Simulation summary

We ran MACE-MPA-0 (machine-learned potential) on spinel CdIn2O4 (Fd-3m) and found that its formation energy is -1.61 eV/atom.
When Sr3Hf2SnO9 (P-3m1) is calculated with HSE06@PBE, the theoretical smallest direct gap is 6.334 eV.
When WCu (R-3m) is calculated with GGA-PBEsol, the formation energy is 0.42 eV/atom.
We ran r²SCANh on ScAl3N4 (Pm) and found that its theoretical band gap is 4.79 eV.
When ordered Zn$_{0.5}$Cd$_{0.5}$Te (P$\bar{4}$m2, No. 115) (at 4.5 gigapascals) is calculated with MACE-MPA-0+D3(BJ) (machine-learned potential), the volume is 29.3 Å³/atom.
When β-Si$_3$N$_4$ (at 9 gigapascals) is calculated with GFN1-xTB (tight binding), the hole mass (harmonic mean over directions) is 1.617 m_e.
We ran PET-OMat-S (machine-learned potential) on RuCoNi3Al5 (Amm2) (-3% uniaxial strain along [010]) and found that its energy relative to the unstrained cell is 7.118 meV/atom and its uniaxial stress, positive in tension is -5.916 GPa.
We ran DFT-LDA on Te (P3121) and found that its lowest optical phonon at the zone centre (negative if imaginary) is 78.25 cm⁻¹.
When a 2D sheet of TiSnS$_2$Se$_2$ is calculated with PBEsol+SOC, the density of states at the Fermi level is 0.194 states/eV per atom.
When Zr$_2$Ag (I4/mmm, No. 139) is calculated with r²SCAN, the density of states within about 0.2 eV of the Fermi level is 0.540 states/eV per atom and the mean Fermi velocity is 4.345 10⁵ m/s.
We ran GGA-PBEsol on Ta$_2$WGe$_3$ (Cmcm, No. 63) and found that its theoretical band gap is 0.00 eV.
When ZrSi$_2$O$_6$ (C222, No. 21) (in the unit cell of GeSi$_2$O$_6$) is calculated with GGA-PBEsol, the hole mass (harmonic mean over directions) is 2.224 m_e.